* TiAl (titanium monoaluminide) (#123), cleavage fracture on (001) planes, L10 structure, cut between atomic planes 2.03 Å apart, with Ti outermost on one side and Al on the other: r²SCAN+rVV10 on r²SCAN geometries (remark: not checked against measurements; r2SCAN probably overstates the clean faces' magnetism) relaxed work of separation W_sep in the 1×1 surface cell (both surfaces combined) 4.85 J/m^2, sum of the unrelaxed surface energies of the two cleavage faces (γ_1 + γ_2) 4.95 J/m^2, critical stress σ_c for rigid cleavage, estimated at the r²SCAN peak-stress opening 25.7 GPa
* Sc3SnB (#221), r2SCAN structure: r²SCAN + SOC + Boltzmann transport with a constant mean free path (remark: not checked against measurements) transverse ordinary magnetoresistance Δρ/ρ_0 (three-axis mean, B × mean free path = 100 T·nm) 7.6 %, transverse ordinary magnetoresistance Δρ/ρ_0 (three-axis mean, B × mean free path = 1000 T·nm) 160 %, orbital Δρ_∥/ρ_0 averaged over three axes at Bℓ = 100 T·nm 4.3 %, orbital Δρ_∥/ρ_0 averaged over three axes at Bℓ = 1000 T·nm 44 %
* amorphous InGaZnO4 of low density (5.24 g/cm³), In atom (bonded to 6 O at 2.07 to 2.24 Å), defect-free, quenched sample 1: LAK on r²SCAN geometries (remark: such values missed their lab check, which had only other elements; a learned potential made the glass) quadrupole coupling constant C_Q of ¹¹⁵In 183 MHz
* a single Ir adatom on bare CoSi2(111), ending in a Si-Co-Si trilayer: r²SCAN+rVV10 (remark: this method missed its lab check on barriers) lowest-barrier direction's hop activation energy 2.390 eV
* otherwise H-passivated Ge(110) surface, reaction GeH3CH3(g) → GeH2CH3* + H* (dissociative adsorption) at two bonded surface atoms (bare Ge and bare Ge), 1.36 nm² cell: r²SCAN+rVV10 Ge–Ge distance for the bond formed in the reaction, in the product 2.44 Å, bond distance of the new H-Ge bond in the product state 1.54 Å
* the reaction TaNI3* + H* → TaNI2* + HI* on N-terminated ε-TaN(10-11): harmonic transition-state theory on optB88-vdW//rev-vdW-DF2 (remark: the same calculation in rev-vdW-DF2 missed its lab check on barriers; the barrier may be too low, as DFT didn't follow the whole path; the saddle is mainly another motion than the bond's breaking) log₁₀(k_1/s⁻¹), forward step, per site with θ = 1 for each adsorbed reactant, T = 200 °C -12.9, log₁₀(k_1/s⁻¹), forward step, per site with θ = 1 for each adsorbed reactant, T = 300 °C -8.2, log₁₀(k_1/s⁻¹), forward step, per site with θ = 1 for each adsorbed reactant, T = 400 °C -4.9, log10 k_b (s⁻¹ per site, unit coverages) at 300 °C 6.2
* amorphous oxide with a metal composition of In:Ga:Zn = 4:1:1, O atom (bonded to 4 In; to 3 In without the defect; 3.07 Å from the defect) at an O vacancy holding two H (charge 0; as two H on metals; the missing O was bonded to 2 In, 1 Ga and 1 Zn; nearest metals Ga at 2.0 Å, In at 2.4 Å, Zn at 2.4 Å, In at 2.5 Å and In at 3.2 Å): HSE06 on r²SCAN geometries (remark: such values missed their lab check; a learned potential made the glass) ¹⁷O quadrupole coupling C_Q (eQV_zz/h) 5.64 MHz
* low-density a-SiO2, reaction Si-O + HF → Si-F + H-O of one molecule with one Si-O bond, at one 1.62 Å bond picked for a low transition state, with the attacked Si bonded to 4 O, and the leaving O to 2 Si at an angle of 129° to the bond: transition-state theory on r²SCAN+rVV10 (remark: not checked against measurements; the glass is a bond-switching model; the attacked bond doesn't fully break; no tunnelling or back reaction) base-10 logarithm of the ZPE-inclusive rate prefactor in s⁻¹ at 25 °C 12.9, log₁₀ k (k in s⁻¹, from the reactant complex, 400 °C) 6.7, common logarithm of the rate per bond in s⁻¹ at sorption equilibrium with 1 bar of gas at 400 °C 2.9, base-10 logarithm of the ZPE-inclusive rate prefactor in s⁻¹ at 400 °C 12.0, log₁₀ k (k in s⁻¹, from the reactant complex, 900 °C) 8.7, common logarithm of the rate per bond in s⁻¹ at sorption equilibrium with 1 bar of gas at 900 °C 4.1
* the gas-phase dissociation GaMe2(NMe2) → GaMe(NMe2) + CH3: CCSD(T)//ωB97X-D3(BJ) (remark: not checked against measurements) energy required to break the bond at T = 0 K 3.31 eV
* clean Mo(110) surface, surface Mo atom (bonded to 10 Mo, and to N of the adsorbate; 0.1 Å above the adsorbate-free surface's top heavy atom; one of 2 alike) beside intact adsorbed N2H4, coverage 0.89 per nm²: r²SCAN ΔSCF on r²SCAN+rVV10 geometries Mo 3d5/2 XPS peak position on a Fermi-referenced binding-energy scale calibrated with one measured line 227.78 eV, Mo 3d5/2 chemical shift referenced to the substrate's own Mo 3d5/2 line -0.11 eV, initial-state contribution to the Mo 3d5/2 core-level shift relative to the substrate peak 0.01 eV, final-state relaxation term in BE(Mo 3d5/2) − BE(substrate Mo 3d5/2) -0.12 eV
* pair of neutral Si and As atoms in vacuum, lowest electronic state found, head-on collision, by centre-of-mass energy: scalar-relativistic Hartree-Fock (remark: not checked against measurements) internuclear separation at closest approach for E = 1000 eV 0.488 Å, internuclear separation at closest approach for E = 3000 eV 0.3219 Å
* Sr impurity replacing Hf at the 180° DW on (010) in the polar o-phase (Pca2_1) of Hf0.5Zr0.5O2, with the tetragonal pattern kept and the polar layers in register, cations ordered in planes that alternate along c, charge -2, defect at (0, 0, 0) of the non-polar parent's cell, one defect per 53 Å² of wall: r²SCAN+rVV10 (remark: not checked against measurements; uncorrected for its images' field, which can attract the wall) unsigned energy difference of the defect between the two domains 0.000 eV
* defective SrTiO3 in the perovskite structure with 1 O vacancy and 2 Ti-site Sc per 4 f.u., lowest arrangement found, stress-free, space group Cm, pseudocubic axes a ≤ b ≤ c: PBEsol on r²SCAN+rVV10 geometries (remark: not checked against measurements) average titanium Born charge along a 5.30 e, mean Born charge of titanium in the b direction 5.87 e, mean cc component of the Born effective charge tensor of Ti 4.69 e, average oxygen Born charge along a -2.72 e, mean Born charge of oxygen in the b direction -2.70 e, mean cc component of the Born effective charge tensor of O -2.51 e
* an O vacancy near the interface of HfO2/SiO2 on Si(110), 0.9 Å into the amorphous HfO2 from interface 2, the first interface of SiO2 with HfO2, at a site bonded to 3 Hf: TASK (remark: one site in one model; a lower structure may be missing; the same calculation in HSE06 missed its lab check) (+2/0) charge transition level above the Si VBM 0.69 eV
* anatase TiO2(001) with 4.7 terminal OH groups per nm², hydroxylated, etch step HF(g) → F (on 1 Ti) + H (on 1 O) (HF splitting its H-F bond, starting over Ti and O), 1.28 nm² cell: HSE06-D3(BJ)//r²SCAN+rVV10 (remark: not checked against measurements) pre-reaction adsorption energy, negative for a bound state -0.31 eV, reaction energy from the separated reactants to the product -0.47 eV
* the aqueous equilibrium [TiO(OH)4]²⁻ + C2H5NO2 ⇌ [TiO(C2H4NO2)(OH)3(H2O)]²⁻, ligand, in any protonation state: glycinate: r²SCAN-D4/SMD//B3LYP-D4 with no outer waters (remark: not checked against measurements, and ωB97M-V/SMD's mean absolute error on binding constants is 8.1 log units) log_10 K (25 °C) 2.8
* O vacancy near the monoclinic-HfO2(001)/amorphous-SiO2 interface, 3.4 Å into the monoclinic HfO2 from interface 1, at a site bonded to 3 Hf, Fermi level at the VBM of monoclinic HfO2, against O2 molecules: r2SCAN meta-GGA (remark: one site in one model; a nearby site is lower; a lower state of another sort isn't counted; not checked against measurements) formation energy (q = +1) 3.40 eV
* thermal ALD of MoSi2 on Si-terminated tetragonal MoSi2(112) using Mo(PF3)6 and then SiH2I2, doses: 10 Pa for 2 s then 100 Pa for 10 s, with 5 s purges: a mean-field microkinetic model on r²SCAN+rVV10//rev-vdW-DF2 (worse than guessing on published processes) (remark: this model missed its lab check; saturation is unsure, as dense layers rebuild the surface; no growth of MoSi2; that may be false, as this functional puts deposition too far uphill) net growth per cycle (GPC) of Mo at 100 °C 0.00 atoms/nm², net growth per cycle (GPC) of Si at 100 °C 0.00 atoms/nm², net growth per cycle (GPC) of Mo at 200 °C 0.00 atoms/nm², net growth per cycle (GPC) of Si at 200 °C 0.00 atoms/nm², net growth per cycle (GPC) of Mo at 400 °C 0.00 atoms/nm², net growth per cycle (GPC) of Si at 400 °C 0.00 atoms/nm²
* surface reaction SiF3CH3_ads → CH3_ads + SiF3_ads on tetragonal WSi2(112), Si termination: harmonic transition-state theory on rev-vdW-DF2 (remark: this method missed its lab check on barriers) log10 of the forward rate constant in s⁻¹ at 200 °C -3.9, log10 of the forward rate constant in s⁻¹ at 300 °C -1.2, log10 of the forward rate constant in s⁻¹ at 400 °C 0.7, log10 k_b (s⁻¹ per site, unit coverages) at 300 °C -8.8, log10 of the fraction of gas-phase collisions with the surface that lead to reaction at 300 °C -14.4
* clean dimer-reconstructed Si(001)-2×1, four dimers per supercell, reaction SiHCl3(g) → SiHCl2* + Cl* (dissociative adsorption; the two halves go to the two atoms of one dimer) at whichever two nearby dimer atoms give the lowest path (bare Si and bare Si), 1.18 nm² cell: transition-state theory on rev-vdW-DF2//r²SCAN+rVV10 (remark: r2SCAN+rVV10 missed its lab check on barriers) common logarithm of the rate constant in s⁻¹ for the adsorbed reactant to cross the barrier at 800 °C 11.1, common logarithm of the rate constant in s⁻¹ for the adsorbed reactant to cross the barrier at 1000 °C 11.2
* monoclinic zirconium oxide, substitutional P impurity at the O site, on the 4e site with 3 Zr + 1 O neighbours at a mean 2.21 Å: G0W0@r²SCAN + r²SCAN relaxation energies (remark: the host's gap may be too narrow; not converged with the cell's size; not checked against measurements) transition level (3+/1+) above E_v 2.98 eV, transition level (1+/1-) above E_v 3.48 eV
* vacancy-compensated Nd-doped HfO2 (monoclinic, P21/c) with 6.25% Nd on cation sites and 1.56% vacancies on O sites, clamped to the polar phase's (111) plane at +2% biaxial strain, in its own lowest orientation, one quasi-random Hf30Nd2O63 cell: r2SCAN meta-GGA (remark: not checked against measurements) average clamped static dielectric constant 19.2, static ε_zz at fixed strain, z along the film normal, the long axis at about 55° and the twofold axis at about 55° to z, and z within the obtuse angle 19.7, ε_∞ (mean) 4.65, lowest principal clamped static permittivity ε^S 16.2, middle eigenvalue of the static dielectric tensor at fixed strain 20.0, greatest principal value of the static relative permittivity tensor at zero strain change 21.4
* monoclinic hafnium dioxide (#14), pair made of a H interstitial defect and a substitutional F impurity at the O site, charge +1, spin 1/2, on the O site with 3 Hf at a mean 2.08 Å, about C1 symmetry, nucleus: O with 4 Hf at 2.12 to 2.29 Å, 2.13 Å from the atom with the most spin: PBEsol on HSE06 geometries (remark: this charge is never the stable one) isotropic ¹⁷O hyperfine constant A_iso -0.43 MHz, ¹⁷O dipolar hyperfine coupling T (A∥ = a_iso + 2T) -5.99 MHz, spin-up minus spin-down electron count in the atom's Voronoi cell 0.075 electrons
* aqueous-phase [RuF4(H2O)2]−, octahedral, doublet: ωB97M-V/SMD//B3LYP-D4 with no outer waters Wiberg index for the ruthenium–fluorine bond 0.43, Ru–OH2 Wiberg bond index 0.30
* gaseous Si(SH)4⁻, doublet, anion of: tetrakis(sulfanyl)silane: ωB97X-D3(BJ) net atomic charge of silicon in the Hirshfeld scheme 0.06 e, least positive Hirshfeld charge on one sulfanyl ligand -0.30 e, most positive Hirshfeld charge on one sulfanyl ligand -0.22 e, integrated spin density on the Si atom (Hirshfeld partitioning) 0.47, lowest Hirshfeld spin population on one sulfanyl ligand 0.04, highest Hirshfeld spin population on one sulfanyl ligand 0.22
* interstitial H near the interface of amorphous Al2O3 on amorphous InGaZnO4, 5.2 Å into the amorphous Al2O3 from interface 2, bonded to 1 O at charge +1, bonded to 3 Al at charge -1, Fermi level at the VBM of amorphous InGaZnO4, against H2 molecules: HISS (remark: one site in one model; its depth differs with its charge; not checked against measurements) formation energy (q = -1) 5.25 eV
* rutile stannic oxide (#136), B interstitial defect: HSE06 hybrid DFT (remark: a lower state may be missing; this method missed its lab check) upper limit of the stable charge-state range 3 e, lower end of the stable charge-state range 0.00 e
* outdiffusion of atomic hydrogen at the aluminum/scandium-terminated Al3Sc(111) surface, the most weakly bound atom of an adsorbed layer of 10.3 H atoms/nm² (9 per cell), with the others left on the surface, from its most stable site up to 2.15 Å deep to that on the surface: BEEF-vdW on rescaled rev-vdW-DF2 geometries (remark: not checked against measurements; the saddle leads to a state with another adatom moved) overall barrier height excluding zero-point energy 0.38 eV
* amorphous oxide with a metal composition of In:Ga:Zn = 3:1:1, Zn atom (bonded to 4 O; 3.92 Å from the defect) at an O vacancy (charge +2; the missing O was bonded to 3 In and 1 Ga; nearest metals Ga at 2.1 Å, In at 2.5 Å, In at 2.5 Å, In at 2.7 Å and In at 3.3 Å): HSE06 on r²SCAN geometries (remark: such values missed their lab check; a learned potential made the glass) ⁶⁷Zn quadrupolar coupling constant C_Q -36.4 MHz
* Ta/N co-substituted polar orthorhombic HfO2, Ta at 12.5% of the cation sublattice and N at 6.25% of the anion sublattice, stress-free, one quasi-random Hf28Ta4O60N4 cell, uniform polarization reversal with the polar and spacer layers swapping roles: DFT-LDA (remark: not checked against measurements) energy of the polarization-reversed state with respect to the starting state, for a fixed dopant arrangement 42.3 meV per formula unit, spontaneous polarisation along c, taken as half the switched charge 59.9 μC cm⁻²
* clean Ru(0001) surface, reaction SiH3(nBu) → SiH2(nBu)* + H* (SiH3(nBu) = butylsilane), 1.01 nm² cell, gas at 10 Pa: transition-state theory on rev-vdW-DF2//r²SCAN+rVV10 (remark: this method missed its lab check on sticking probabilities; an upper limit; no saddle was found) log10 of the reactive sticking coefficient at 250 °C 0.0
* the reaction H2* → 2 H* on Rh(211) precovered with 15.0 H per nm², 1.07 nm² cell: optB88-vdW//rev-vdW-DF2 (remark: the same calculation in rev-vdW-DF2 missed its lab check on clean surfaces' barriers; a pose with a barely broken bond is lower; an adsorbed state may be short-lived; only a state on top of the layer, and a chemisorbed one may have been missed; it may split as it lands; getting through the layer probably has a higher barrier) energy barrier for the surface reaction from the adsorbed initial state 0.16 eV